Calculated properties

Ga$_{2}$O$_{3}$ in the amorphous phase, Ga atom (bonded to 5 O; 3.57 Å from the defect) at an O vacancy (charge 0; the missing O was bonded to 3 Ga; nearest metals Ga at 1.5 Å, Ga at 1.7 Å, Ga at 2.2 Å, Ga at 3.3 Å and Ga at 3.5 Å)
functional: DFT (r2SCAN)
remark: not checked against measurements; a learned potential made the glass; with the core hole its sign may differ
Ga 1s XPS binding energy shift (initial-state approximation) referenced to the mean of all Ga sites in the defect-free film: -0.02 eV
Ga 1s binding energy shift in the initial-state approximation, relative to the same atom without the defect: -0.05 eV

amorphous InGaZnO$_{4}$ quenched at 270 K/ps, Ga atom (bonded to 4 O; 3.35 Å from the defect) at interstitial H (charge -1; as a hydroxyl; nearest metals Ga at 2.6 Å, Zn at 2.6 Å, Ga at 2.7 Å, Zn at 2.7 Å and In at 3.0 Å)
functional: DFT (r2SCAN)
remark: not checked against measurements; a learned potential made the glass; it may ionize in a larger cell; metals trap two of the electrons, and in HSE06 such forms are almost never as stable as charge +1; includes a lasting rearrangement of the glass; without the cell's charged background, about 0.2 eV higher per unit of positive charge; with the core hole its sign may differ
Ga 1s XPS binding energy shift (initial-state approximation) referenced to the mean of all Ga sites in the defect-free film: -0.04 eV
Ga 1s binding energy shift in the initial-state approximation, relative to the same atom without the defect: -0.25 eV

a-InGaZnO (In:Ga:Zn = 1:2:1), Ga atom (bonded to 4 O; 2.69 Å from the defect) at interstitial H (charge +1; as a hydroxyl; nearest metals Ga at 2.4 Å, Ga at 2.4 Å, Zn at 2.4 Å, Ga at 2.7 Å and Zn at 2.9 Å)
functional: DFT (r2SCAN)
remark: not checked against measurements; a learned potential made the glass; without the cell's charged background, about 0.2 eV higher per unit of positive charge; with the core hole its sign may differ
Ga 1s XPS binding energy shift (initial-state approximation) referenced to the mean of all Ga sites in the defect-free film: -0.12 eV
Ga 1s binding energy shift in the initial-state approximation, relative to the same atom without the defect: 0.04 eV

a-InGaZnO (In:Ga:Zn = 2:1:1), Ga atom (bonded to 5 O; 2.68 Å from the defect) at interstitial H (charge -1; as a hydroxyl; nearest metals Zn at 2.5 Å, Zn at 2.6 Å, Ga at 2.7 Å, In at 2.8 Å and Ga at 3.0 Å)
functional: DFT (r2SCAN)
remark: not checked against measurements; a learned potential made the glass; the structure isn't a minimum in HSE06; metals trap two of the electrons, and in HSE06 such forms are almost never as stable as charge +1; includes a lasting rearrangement of the glass; without the cell's charged background, about 0.2 eV higher per unit of positive charge; with the core hole its sign may differ
Ga 1s XPS binding energy shift (initial-state approximation) referenced to the mean of all Ga sites in the defect-free film: 0.19 eV
Ga 1s binding energy shift in the initial-state approximation, relative to the same atom without the defect: 0.28 eV

a-InGaZnO (In:Ga:Zn = 3:1:2), Ga atom (bonded to 4 O; 3.65 Å from the defect) at an O vacancy (charge +2; the missing O was bonded to 1 In, 1 Ga and 2 Zn; nearest metals Ga at 1.9 Å, In at 2.4 Å, Zn at 2.4 Å, Zn at 2.9 Å and Zn at 3.0 Å)
functional: DFT (r2SCAN)
remark: not checked against measurements; a learned potential made the glass; includes a lasting rearrangement of the glass; without the cell's charged background, about 0.2 eV higher per unit of positive charge; with the core hole its sign may differ
Ga 1s XPS binding energy shift (initial-state approximation) referenced to the mean of all Ga sites in the defect-free film: 0.04 eV
Ga 1s binding energy shift in the initial-state approximation, relative to the same atom without the defect: 0.37 eV

a-InGaZnO (In:Ga:Zn = 1:3:2), Ga atom (bonded to 4 O; 3.20 Å from the defect) at an O vacancy holding one H (charge -1; as H on metal; the missing O was bonded to 1 Ga and 3 Zn; nearest metals Ga at 1.6 Å, Zn at 1.6 Å, Ga at 2.0 Å, Ga at 3.2 Å and Ga at 3.3 Å)
functional: DFT (r2SCAN)
remark: not checked against measurements; a learned potential made the glass; it may ionize in a larger cell; metals trap two of the electrons, and in HSE06 such forms are almost never as stable as charge +1; without the cell's charged background, about 0.2 eV higher per unit of positive charge; with the core hole its sign may differ
Ga 1s XPS binding energy shift (initial-state approximation) referenced to the mean of all Ga sites in the defect-free film: -0.17 eV
Ga 1s binding energy shift in the initial-state approximation, relative to the same atom without the defect: -0.04 eV

a-InGaZnO (In:Ga:Zn = 1:3:6), Ga atom (bonded to 4 O; 3.95 Å from the defect) at an O vacancy (charge +2; the missing O was bonded to 1 Ga and 3 Zn; nearest metals Zn at 2.1 Å, Ga at 2.3 Å, Zn at 2.5 Å, Zn at 2.6 Å and Zn at 3.1 Å)
functional: DFT (r2SCAN)
remark: not checked against measurements; a learned potential made the glass; includes a lasting rearrangement of the glass; without the cell's charged background, about 0.2 eV higher per unit of positive charge; with the core hole its sign may differ
Ga 1s XPS binding energy shift (initial-state approximation) referenced to the mean of all Ga sites in the defect-free film: -0.15 eV
Ga 1s binding energy shift in the initial-state approximation, relative to the same atom without the defect: -0.04 eV

a-InGaZnO (In:Ga:Zn = 5:1:3), Ga atom (bonded to 4 O; 2.75 Å from the defect) at an O vacancy holding two H (charge 0; as two H on metals; the missing O was bonded to 3 In and 1 Ga; nearest metals Ga at 1.9 Å, In at 2.3 Å, In at 2.3 Å, In at 2.4 Å and In at 3.5 Å)
functional: DFT (r2SCAN)
remark: not checked against measurements; a learned potential made the glass; with the core hole its sign may differ
Ga 1s XPS binding energy shift (initial-state approximation) referenced to the mean of all Ga sites in the defect-free film: -0.29 eV
Ga 1s binding energy shift in the initial-state approximation, relative to the same atom without the defect: 0.14 eV

a-InGaZnO (In:Ga:Zn = 4:2:3), Ga atom (with a share of the trapped electrons; neighbours O at 1.91, 1.95, 1.95 and 2.03 Å; nearest metal Ga at 2.77 Å; 1.9 Å from the defect) at an O vacancy (charge 0; the missing O was bonded to 2 In and 2 Ga; nearest metals Ga at 1.5 Å, Ga at 1.9 Å, In at 2.4 Å, In at 2.5 Å and Zn at 3.5 Å)
functional: DFT (r2SCAN)
remark: not checked against measurements; a learned potential made the glass; it may ionize in a larger cell; with the core hole its sign may differ
Ga 1s XPS binding energy shift (initial-state approximation) referenced to the mean of all Ga sites in the defect-free film: 0.35 eV
Ga 1s binding energy shift in the initial-state approximation, relative to the same atom without the defect: 0.08 eV

amorphous Ga-Zn-O with Ga:Zn = 5:1, Ga atom (bonded to 4 O; 3.91 Å from the defect) at an O vacancy holding one H (charge -1; as H on metal; the missing O was bonded to 3 Ga; nearest metals Ga at 1.5 Å, Ga at 1.7 Å, Ga at 2.1 Å, Ga at 3.2 Å and Ga at 3.4 Å)
functional: DFT (r2SCAN)
remark: not checked against measurements; a learned potential made the glass; metals trap two of the electrons, and in HSE06 such forms are almost never as stable as charge +1; without the cell's charged background, about 0.2 eV higher per unit of positive charge; with the core hole its sign may differ
Ga 1s XPS binding energy shift (initial-state approximation) referenced to the mean of all Ga sites in the defect-free film: 0.03 eV
Ga 1s binding energy shift in the initial-state approximation, relative to the same atom without the defect: 0.30 eV

amorphous In-Ga-O with In:Ga = 1:5, Ga atom (bonded to 5 O; to 6 O without the defect; 2.28 Å from the defect) at an O vacancy holding one H (charge +1; as H on metal; the missing O was bonded to 3 Ga; nearest metals Ga at 1.8 Å, Ga at 2.2 Å, Ga at 2.3 Å, Ga at 2.8 Å and Ga at 3.4 Å)
functional: DFT (r2SCAN)
remark: not checked against measurements; a learned potential made the glass; without the cell's charged background, about 0.2 eV higher per unit of positive charge; with the core hole its sign may differ
Ga 1s XPS binding energy shift (initial-state approximation) referenced to the mean of all Ga sites in the defect-free film: -0.05 eV
Ga 1s binding energy shift in the initial-state approximation, relative to the same atom without the defect: 0.35 eV

a-InGaZnO (In:Ga:Zn = 1:1:2), Ga atom (neighbours O at 1.85, 1.88, 1.95, 1.96 and 2.01 Å; nearest metal Zn at 2.80 Å), quenched, defect-free, sample ID 1
functional: DFT (r2SCAN)
remark: not checked against measurements; a learned potential made the glass
Ga 1s XPS binding energy shift (initial-state approximation) referenced to the mean of all Ga sites in the defect-free film: -0.21 eV

amorphous Ga-Zn oxide (Ga:Zn = 1:1), Ga atom (bonded to 4 O; 3.99 Å from the defect) at an O vacancy (charge 0; the missing O was bonded to 2 Ga and 1 Zn; nearest metals Zn at 1.6 Å, Ga at 1.6 Å, Ga at 2.7 Å, Zn at 3.7 Å and Ga at 3.7 Å)
functional: DFT (r2SCAN)
remark: not checked against measurements; a learned potential made the glass; with the core hole its sign may differ
Ga 1s XPS binding energy shift (initial-state approximation) referenced to the mean of all Ga sites in the defect-free film: 0.45 eV
Ga 1s binding energy shift in the initial-state approximation, relative to the same atom without the defect: -0.12 eV

a-InGaZnO (In:Ga:Zn = 2:2:1), Ga atom (bonded to 4 O; 3.61 Å from the defect) at interstitial H (charge -1; as H on metal; nearest metals In at 1.8 Å, In at 2.1 Å, Ga at 3.3 Å, Zn at 3.4 Å and In at 3.6 Å)
functional: DFT (r2SCAN)
remark: not checked against measurements; a learned potential made the glass; usually not the lowest form at this charge; without the cell's charged background, about 0.2 eV higher per unit of positive charge; with the core hole its sign may differ
Ga 1s XPS binding energy shift (initial-state approximation) referenced to the mean of all Ga sites in the defect-free film: 0.02 eV
Ga 1s binding energy shift in the initial-state approximation, relative to the same atom without the defect: -0.11 eV

amorphous In-Ga-O with In:Ga = 1:1, Ga atom (bonded to 4 O; 2.95 Å from the defect) at an O vacancy holding two H (charge +2; as one H on metal and a hydroxyl; the missing O was bonded to 1 In and 2 Ga; nearest metals Ga at 1.6 Å, In at 2.1 Å, Ga at 2.7 Å, Ga at 3.0 Å and In at 3.2 Å)
functional: DFT (r2SCAN)
remark: not checked against measurements; a learned potential made the glass; without the cell's charged background, about 0.2 eV higher per unit of positive charge; with the core hole its sign may differ
Ga 1s XPS binding energy shift (initial-state approximation) referenced to the mean of all Ga sites in the defect-free film: -0.07 eV
Ga 1s binding energy shift in the initial-state approximation, relative to the same atom without the defect: 0.03 eV